With r²SCAN+rVV10, we obtain for one N2 molecule in amorphous SiO2 of low density (at one cell's lowest site, centred 3.28 Å from the nearest atom of the undisturbed glass, closest contact N to O 3.17 Å, at rest) (remark: the glass is a bond-switching model) an overall charge on the molecule by Bader partitioning of 0.00 e, a molecular bond length of 1.112 angstrom, a displacement of the most displaced atom of the amorphous host of 0.03 angstrom and a glass strain energy of 0.00 eV.